Simulation summary

According to DFT-PBEsol, AuCuSn2 (space group Pnnm) has a density of states within about 0.2 eV of the Fermi level of 0.328 states/eV per atom.
According to DFT-r2SCAN, KNi2Se2 (space group I4/mmm, No. 139) has a density of states within about 0.2 eV of the Fermi level of 1.117 states/eV per atom.
According to DFT-PBEsol, InAuSb2 (space group P-4m2) has a density of states within about 0.2 eV of the Fermi level of 0.489 states/eV per atom, a mean Fermi velocity of 6.920 10⁵ m/s, a shear modulus (Hill average) of 6.31 GPa, a Young's modulus (Hill average) of 18.19 GPa, an elastic constant C11 of 70.15 GPa and an elastic constant C12 of 37.68 GPa.
According to DFT (LDA), NbTa3Si4 (space group Pmmm, No. 47) has a density of states within about 0.2 eV of the Fermi level of 0.418 states/eV per atom.
At the MS2 level, Ba2RuTaO6 (space group P4/mmm, No. 123) shows a density of states within about 0.2 eV of the Fermi level of 0.205 states/eV per atom, a spin polarisation near the Fermi level of -70.64 % and a largest spin moment on one atom of 0.792 μB.
According to DFT-PBEsol, marcasite iron ditelluride (space group Pnnm, No. 58) has a density of states within about 0.2 eV of the Fermi level of 0.128 states/eV per atom.
At the DFT (LDA) level, Be5Sc (space group P6/mmm, No. 191) (-1% (0001) biaxial strain) shows a density of states within about 0.2 eV of the Fermi level of 0.283 states/eV per atom, an energy relative to the unstrained cell of 1.700 meV/atom and a mean in-plane stress, positive in tension of -2.760 GPa.
At the MS2 level, GeSi4C (space group Cm, No. 8) shows a density of states within about 0.2 eV of the Fermi level of 0.047 states/eV per atom.
At the r²SCAN+rVV10 level, Cr3B4 (space group Immm, No. 71) (+2% (001) biaxial strain, out-of-plane dimension fixed) shows a density of states within about 0.2 eV of the Fermi level of 0.677 states/eV per atom.
At the PBE+D3(BJ) level, WTiS3Te (space group P3m1, No. 156) shows a density of states within about 0.2 eV of the Fermi level of 0.459 states/eV per atom.
At the DFT-PBEsol level, NbSb2 (space group C2/m) (remark: doubtful) shows a density of states within about 0.2 eV of the Fermi level of 0.157 states/eV per atom.
According to DFT (LDA), VWSi4 (space group Cmmm) (-1% uniaxial strain along [100]) has a density of states within about 0.2 eV of the Fermi level of 0.322 states/eV per atom.
At the DFT-PBEsol level, TaNb4P5 (space group C2/m) shows a density of states within about 0.2 eV of the Fermi level of 0.614 states/eV per atom.
According to r²SCAN+rVV10, Ru2Cl5Br (space group Amm2, No. 38) has a density of states within about 0.2 eV of the Fermi level of 0.684 states/eV per atom.
According to DFT-PBEsol, MnGeSeTe (space group R3m, No. 160) (remark: not the ground state; doubtful) has a density of states within about 0.2 eV of the Fermi level of 0.328 states/eV per atom and a spin polarisation near the Fermi level of -21.77 %.
Experiment gives CoFe (Pm-3m) an ordered moment of 2.8 μB (for Fe, ordered alloy, approximate, neutron diffraction and magnetization). At the DFT-PBEsol level, CoFe (space group P-6m2, No. 187) (remark: not the ground state) shows a density of states within about 0.2 eV of the Fermi level of 1.539 states/eV per atom, a spin polarisation near the Fermi level of -60.58 % and a largest spin moment on one atom of 2.423 μB.
According to DFT (LDA), FePt2NiSi2 (space group R-3m) has a density of states within about 0.2 eV of the Fermi level of 0.572 states/eV per atom, a spin polarisation near the Fermi level of -39.78 % and a largest spin moment on one atom of 2.764 μB.
At the DFT-PBE level, TaMoS4 (space group P-6m2, No. 187) (+1.5% (0001) biaxial strain) shows a density of states within about 0.2 eV of the Fermi level of 0.398 states/eV per atom.
At the r²SCAN+D3(BJ)-ATM level, Th2Al (space group I4/mcm, No. 140) shows a density of states within about 0.2 eV of the Fermi level of 0.861 states/eV per atom.
At the rev-vdW-DF2 level, HfReS2Se2 (space group P3m1, No. 156) (-1.5% (0001) biaxial strain) shows a density of states within about 0.2 eV of the Fermi level of 0.571 states/eV per atom, an energy relative to the unstrained cell of 6.901 meV/atom and a mean in-plane stress, positive in tension of -3.372 GPa.
At the DFT-PBE level, Mn3FeGe4 (space group R3, No. 146) (at 6 gigapascals) shows a density of states within about 0.2 eV of the Fermi level of 0.541 states/eV per atom, a spin polarisation near the Fermi level of -47.23 % and a largest spin moment on one atom of 1.988 μB.
According to LAK, cubic barium plumbate (remark: doubtful) has a density of states within about 0.2 eV of the Fermi level of 0.113 states/eV per atom.
At the PW91 level, FeB (space group Pnma) (no spin) shows a density of states within about 0.2 eV of the Fermi level of 1.201 states/eV per atom.
At the DFT-PBE level, TiWAlC (space group P-6m2, No. 187) (at 8 gigapascals) shows a density of states within about 0.2 eV of the Fermi level of 0.531 states/eV per atom.